Computed values

crystal	symmetry	system	functional	result
Cu3Ru	Pmmm, #47	-	PET-OMat-S (machine-learned potential)	lowest Γ-point phonon frequency excluding acoustic modes (imaginary reported as negative) 87.11 cm^-1
RuO2	P42/mnm	at 6 GPa	GFN1-xTB (tight binding)	lowest Γ-point phonon frequency excluding acoustic modes (imaginary reported as negative) 154.4 cm^-1
AlScCdTe4	I-4, #82	-	SevenNet-l3i5 (machine-learned potential)	lowest Γ-point phonon frequency excluding acoustic modes (imaginary reported as negative) 43.63 cm^-1
ordered Si0.5Ge0.5O2	P-421m, #113	-	PBE	lowest Γ-point phonon frequency excluding acoustic modes (imaginary reported as negative) 189.7 cm^-1; ⟨ε∞⟩ 3.945; directionally averaged long-wavelength refractive index 1.986; birefringence n∥ − n⊥ relative to the optic axis 0.070
hexagonal CrSi2	-	uniaxial [0001] strain of +2.4%	PET-OMat-S+D3(BJ) (machine-learned potential)	lowest Γ-point phonon frequency excluding acoustic modes (imaginary reported as negative) 213.4 cm^-1
NbTeF2	P4/mmm, #123	(001) biaxial strain, ε∥ = +3.6%, ε⊥ = 0	MACE-MPA-0 (machine-learned potential)	lowest Γ-point phonon frequency excluding acoustic modes (imaginary reported as negative) -146.6 cm^-1
BiAlSc2O6	R3, #146	-	SevenNet-0 (machine-learned potential)	lowest Γ-point phonon frequency excluding acoustic modes (imaginary reported as negative) 106.6 cm^-1
CuPt-ordered InGaAs2	R3m	-0.5% biaxial strain in the (0001) plane	PBE	lowest Γ-point phonon frequency excluding acoustic modes (imaginary reported as negative) 48.44 cm^-1
ordered Ga0.75Al0.25As	Pmm2, #25	(100) biaxial strain, ε∥ = +2%, ε⊥ = 0	GFN1-xTB (tight binding)	lowest Γ-point phonon frequency excluding acoustic modes (imaginary reported as negative) 58.49 cm^-1
Cu3Ca2O4Cl2	I4/mmm, #139	-	SevenNet-0 (machine-learned potential)	lowest Γ-point phonon frequency excluding acoustic modes (imaginary reported as negative) 86.92 cm^-1
2H-AlN	-	uniaxial ε_[11-20] = +2%, ε⊥ = 0	PET-MAD-S 1.6 (machine-learned potential)	lowest Γ-point phonon frequency excluding acoustic modes (imaginary reported as negative) 248.8 cm^-1
ordered Sn0.125Si0.375Ge0.5	Pmm2, #25	(001) biaxial strain, ε∥ = +2%, ε⊥ = 0	PBE	lowest Γ-point phonon frequency excluding acoustic modes (imaginary reported as negative) 60.47 cm^-1
ThCr2Si2-type LaCo2Si2	I4/mmm	-	PBE	lowest Γ-point phonon frequency excluding acoustic modes (imaginary reported as negative) 148.0 cm^-1
SiO2	P6322, #182	under 6 GPa pressure	MACE-MPA-0 (machine-learned potential)	lowest Γ-point phonon frequency excluding acoustic modes (imaginary reported as negative) -71.36 cm^-1
In3Ni2	P-3m1, #164	biaxial ε∥ = -1%, (0001) plane	PET-OMat-S (machine-learned potential)	lowest Γ-point phonon frequency excluding acoustic modes (imaginary reported as negative) 105.0 cm^-1
Al2PSb	R3m	+2.4% shear strain between [1-100] and [11-20]	PBEsol	lowest Γ-point phonon frequency excluding acoustic modes (imaginary reported as negative) 69.36 cm^-1